We ran HISS on RhCo₂Ni₂Al₅ [P4/mmm, No. 123] and found that its softest optical mode frequency at q = 0 (negative if unstable) is 98.73 cm⁻¹.
When C₂N₄O₄S₃ [C2/c, No. 15] is calculated with r2SCAN+D3(BJ), the softest optical mode frequency at q = 0 (negative if unstable) is 43.48 cm⁻¹.